Computed values

Compound  Space group  Functional  Remark  Result  measured
La3YNi4  Cm  PBEsol  -  bulk modulus B 68 GPa  -
tetragonal Cs2SnCl5Br  I4mm  PBEsol  -  calculated minimum direct band gap 2.187 eV  -
CsCl-type ruthenium monosilicide  -  r2SCAN  -  lattice constant a 2.916 Å; ρ 8.648 g/cm3; mean NN distance 2.525 Å; mean Si–neighbor distance (8 nearest neighbors) 2.525 Å  a = 2.909 Å (CsCl type), density = 8.5 g/cm³ (β, B2)
cubic YLi4Ag  F-43m  HSE06  -  Voigt–Reuss–Hill shear modulus 5.40 GPa; E_Hill 15.24 GPa; elastic stiffness coefficient c11 36.34 GPa; elastic stiffness coefficient c12 24.57 GPa; elastic stiffness coefficient c44 5.10 GPa; ν (Hill average) 0.411  -
orthorhombic MgHg2Te3  Imm2  HSE06  -  calculated band gap 0.94 eV  -
orthorhombic AuAlO2  Pna21  PBEsol  -  electron band mass 0.98 m₀  -
orthorhombic CrCo5  Cmmm  AM05  doubtful  total magnetic moment per atom 0.61 μ_B/atom  -
tetragonal Mg2Os2P  P4/mbm  HSEsol  -  cell volume per atom 15.7 Å³/atom  -